{"compound": "Ag2InGaO4", "space_group": "P-3m1", "method": "ensemble Monte Carlo (on r2SCAN's valleys corrected by HSE06)", "remark": "still rising where the simulation ends", "electron vd,max (600 K) [10⁷ cm/s]": 1.778}
{"compound": "RbNaCd3O4", "space_group": "Cm", "method": "ensemble Monte Carlo (on r2SCAN's valleys corrected by HSE06)", "electron vd,max (600 K) [10⁷ cm/s]": 1.466, "applied field at 600 K needed to bring electrons to 90% of their highest drift velocity [kV/cm]": 220, "electron drift mobility in the field direction from Monte Carlo simulation at 600 K [cm2/V·s]": 69, "ensemble-averaged electron energy at a field of 100 kV/cm and a lattice temperature of 600 K [eV]": 0.105, "mean electron velocity over the first 50 nm of travel (E = 100 kV/cm, T = 600 K) [10⁷ cm/s]": 0.62, "electron drift velocity at 100 kV/cm and 600 K [10⁷ cm/s]": 0.66}